- In7AsSb6 [R3m], neutral Sb vacancy (site 4 of 6), 42-atom cell: WC N(E) within ~0.4 eV of EF 0.161 states/eV per atom
- Ti2AsPSe8 [C2/m]: r2SCAN+D3(BJ) V/N 22.3 Å³ per atom
- PtPd7Zr4Mg4 [Cm]: HSE06 hybrid DFT N(E) within ~0.4 eV of EF 0.505 states/eV per atom, mixing enthalpy with respect to P63/mmc MgZrPd2 and P63/mmc MgZrPt2 -7.769 meV per atom
- MnAuAg [I4mm], (110) surface, 4.7 Å film: r2SCAN meta-GGA vacuum work function 4.34 eV
- AlNiRuMn [F-43m]: DFT (PBEsol) Debye temperature from elastic constants 500.2 K
- La2NSeF [C2/m]: HSE06 hybrid DFT lattice parameter a 13.64 Å, lattice constant b 4.069 Å, c 9.901 Å, density ρ 5.845 g/cm³, mean NN distance 2.533 Å, conventional-cell β 126.3 °
- Ag3AuBa8 [R-3m]: mBEEF N(E) within ~0.4 eV of EF 1.040 states/eV per atom
- Pt3CaP [C2/m], neutral vacancy on the platinum sublattice (9-fold site), 30-atom cell, from the pure elements: SevenNet-l3i5 (machine-learned potential) energy of formation 1.53 eV
- Al6In5CdN12 [Pmm2], far pair: r2SCAN meta-GGA minimum distance between the two cadmium atoms 4.605 Å
- Sn2In2AlPtSr3 [Amm2]: DFT-LDA (remark: doubtful: it includes the strain energy of another functional's geometry) E_f -0.64 eV atom⁻¹
- RhRu5(100) slab [C2/m], 9.4 Å film: HSE06 hybrid DFT vacuum work function 4.57 eV
- LuLiSTe(11-20) slab [P3m1], 10.2 Å film: r2SCAN+D3(BJ)+SOC E_vac − E_CBM 3.01 eV
- BiSc2NaO6 [R3], neutral sodium-on-bismuth antisite, 40-atom cell, from the pure elements: optPBE-vdW (remark: doubtful: it includes the strain energy of another functional's geometry) energy of formation 4.92 eV
- Al2Pt7CaSr2 [R-3m], lead substituting for aluminum, 25% Pb: r2SCAN meta-GGA N(E) within ~0.4 eV of EF 0.387 states/eV per atom
- α-WO3(101) slab [P4/ncc], 6.6 Å film: r2SCAN meta-GGA valence band maximum below the vacuum level 8.78 eV
- Mg14NbBi [P-6m2], neutral Mg vacancy (next to 1 Bi, 10 Mg and 1 Nb), 48-atom cell, from the pure elements: OFR2 (remark: doubtful: it includes the strain energy of another functional's geometry) energy of formation 0.95 eV